DFT results

| Compound | measured | Method | Result |
|---|---|---|---|
| rock-salt titanium(III) nitride | C44 163 GPa (cubic), Poisson's ratio 0.25, longitudinal speed of sound 9.4 km/s (Brillouin scattering), transverse speed of sound 5.72 km/s (Brillouin scattering), Debye temperature 636 K (B1, calorimetric, computed per mole of metal atoms, not per mole of all atoms, low-temperature specific heat) | PBEsol | elastic constant C44 172.6 GPa; Poisson's ratio (Hill average) 0.226; longitudinal speed of sound in a polycrystal 10.23 km/s; transverse speed of sound in a polycrystal 6.089 km/s; elastic Debye temperature 953.5 K |
| zinc-blende carborundum | - | PBEsol | energy relative to the R3m structure 0.92 meV/atom |